DFT results

r²SCAN gives CrB-type calcium monosilicide a current spin polarization P (majority minus minority) of 0.00 %, a lowest intraband plasma frequency over all polarization directions of 1.93 eV, a largest plasma energy ħω_p along any direction of 3.32 eV, a resistivity scaling figure of merit ρ_0 × λ of 31.0 10⁻¹⁶ Ω m², a ρλ along the best axis of 22.0 10⁻¹⁶ Ω m² and a product of bulk resistivity and mean free path along the least favourable axis of 51.8 10⁻¹⁶ Ω m².
r²SCAN+DMFT at 600 K with a fixed double counting, paramagnetic, with an assumed rate for phonons predicts that Co2NbGa intermetallic (Fm-3m, no. 225) has an electrical resistivity at 600 K from dynamical mean-field theory of 143.4 μΩ cm.
r²SCAN gives the (10-14) surface of Ba3SrTa2O9 (P63/m) (remark: may be polar) a surface energy per unit area of 1.21 J/m².
r²SCAN, at 0 K, by one route predicts that NaCaYMoO6 (P21) has a spontaneous polarization of 24.3 μC/cm2.
r²SCAN, contact part gives MgFeGe2O6 (C2/c, no. 15) a Fermi contact hyperfine field at Fe of 26.5 T.
r²SCAN+rVV10 predicts that scandium molybdenum oxide (Sc2MoO6) (P4_2/mnm, no. 136) has an E_f of -3.11 eV/atom.
r²SCAN predicts that La3Pt4In7 (C2/m) has an E_f of -0.89 eV/atom.
r²SCAN gives LiTa3O8 (P21/c) an ion-clamped dielectric constant (r²SCAN) of 4.69.